r²SCAN's bands fitted to HSE06's (with spin-orbit coupling) gives Cd2AuGaTe4 (No. 121) (temperature: 300, bands: hse06, carriers: electrons, doping: 19) a band gap of the bands used, in HSE06 with spin-orbit coupling of 0.69 eV.
r²SCAN's bands fitted to HSE06's (with spin-orbit coupling) gives delafossite copper indium oxide (No. 166) a band gap of the bands used, in HSE06 with spin-orbit coupling of 1.70 eV.
r²SCAN's bands fitted to HSE06's (with spin-orbit coupling) gives BiIrS (No. 198) (temperature: 600, bands: hse06, carriers: holes, doping: 19) a band gap of the bands used, in HSE06 with spin-orbit coupling of 1.23 eV.
r²SCAN's bands fitted to HSE06's (with spin-orbit coupling) predicts that alpha-ruthenium tetraphosphide (temperature: 600, bands: hse06, carriers: holes, doping: 19) has a band gap of the bands used, in HSE06 with spin-orbit coupling of 1.49 eV.
r²SCAN's bands fitted to HSE06's (with spin-orbit coupling) gives Ba2ZnTeO6 (Fm-3m) (temperature: 300, bands: hse06, carriers: electrons, doping: 19) a band gap of the bands used, in HSE06 with spin-orbit coupling of 2.75 eV.
r²SCAN's bands fitted to HSE06's (with spin-orbit coupling) predicts that CsKSn2Sb2 (No. 156) (temperature: 300, bands: hse06, carriers: electrons, doping: 19) has a band gap of the bands used, in HSE06 with spin-orbit coupling of 0.52 eV.
r²SCAN's bands fitted to HSE06's (with spin-orbit coupling) gives MgSnSb2 (No. 122) (temperature: 900, bands: hse06, carriers: holes, doping: 19) a band gap of the bands used, in HSE06 with spin-orbit coupling of 0.79 eV.
r²SCAN's bands fitted to HSE06's (with spin-orbit coupling) predicts that SrGe2As2 (No. 105) (temperature: 300, bands: hse06, carriers: holes, doping: 19) has a band gap of the bands used, in HSE06 with spin-orbit coupling of 0.53 eV.
r²SCAN's bands fitted to HSE06's (with spin-orbit coupling) predicts that scheelite-type lutetium orthovanadate has a band gap of the bands used, in HSE06 with spin-orbit coupling of 4.17 eV.
r²SCAN's bands fitted to HSE06's (with spin-orbit coupling) gives In2GaAlSiTe4 (P1) a band gap of the bands used, in HSE06 with spin-orbit coupling of 1.74 eV.
r²SCAN's bands fitted to HSE06's (with spin-orbit coupling) predicts that KMo2O4 (No. 2) (temperature: 900, bands: hse06, carriers: electrons, doping: 19) has a band gap of the bands used, in HSE06 with spin-orbit coupling of 1.28 eV.
r²SCAN's bands fitted to HSE06's (with spin-orbit coupling) gives MgCd3Sb8 (C222) (temperature: 600, bands: hse06, carriers: holes, doping: 19) a band gap of the bands used, in HSE06 with spin-orbit coupling of 0.61 eV.
r²SCAN's bands fitted to HSE06's (with spin-orbit coupling) predicts that SrPt4As6 (No. 15) has a band gap of the bands used, in HSE06 with spin-orbit coupling of 0.50 eV.
r²SCAN's bands fitted to HSE06's (with spin-orbit coupling) predicts that CaMg4SnBi2 (No. 166) (temperature: 900, bands: hse06, carriers: electrons, doping: 19) has a band gap of the bands used, in HSE06 with spin-orbit coupling of 0.36 eV.
r²SCAN's bands fitted to HSE06's (with spin-orbit coupling) gives Ag2ZnSiTe4 (No. 82) (temperature: 600, bands: hse06, carriers: holes, doping: 19) a band gap of the bands used, in HSE06 with spin-orbit coupling of 1.37 eV.
r²SCAN's bands fitted to HSE06's (with spin-orbit coupling) predicts that AgInTeSe (No. 24) (temperature: 900, bands: hse06, carriers: holes, doping: 19) has a band gap of the bands used, in HSE06 with spin-orbit coupling of 0.78 eV.
r²SCAN's bands fitted to HSE06's (with spin-orbit coupling) predicts that Bi2TeS2 (No. 160) has a band gap of the bands used, in HSE06 with spin-orbit coupling of 0.31 eV.
r²SCAN's bands fitted to HSE06's (with spin-orbit coupling) predicts that Na2InAlSn4 (No. 4) (temperature: 900, bands: hse06, carriers: electrons, doping: 19) has a band gap of the bands used, in HSE06 with spin-orbit coupling of 0.58 eV.
r²SCAN's bands fitted to HSE06's (with spin-orbit coupling) predicts that Te8S (C2) (temperature: 600, bands: hse06, carriers: holes, doping: 19) has a band gap of the bands used, in HSE06 with spin-orbit coupling of 0.83 eV.
r²SCAN's bands fitted to HSE06's (with spin-orbit coupling) predicts that CaSnN2 (No. 227) (temperature: 600, bands: hse06, carriers: holes, doping: 19) has a band gap of the bands used, in HSE06 with spin-orbit coupling of 2.75 eV.
r²SCAN's bands fitted to HSE06's (with spin-orbit coupling) gives MgCd3Te8 (R-3) (temperature: 900, bands: hse06, carriers: electrons, doping: 19) a band gap of the bands used, in HSE06 with spin-orbit coupling of 1.09 eV.
r²SCAN's bands fitted to HSE06's (with spin-orbit coupling) predicts that orthorhombic tin tungstate (temperature: 900, bands: hse06, carriers: electrons, doping: 19) has a band gap of the bands used, in HSE06 with spin-orbit coupling of 1.94 eV.
r²SCAN's bands fitted to HSE06's (with spin-orbit coupling) predicts that GeSbTe (No. 156) (temperature: 300, bands: hse06, carriers: electrons, doping: 19) has a band gap of the bands used, in HSE06 with spin-orbit coupling of 0.09 eV.
r²SCAN's bands fitted to HSE06's (with spin-orbit coupling) gives rhombohedral germanium telluride (temperature: 600, bands: hse06, carriers: electrons, doping: 19) a band gap of the bands used, in HSE06 with spin-orbit coupling of 0.61 eV.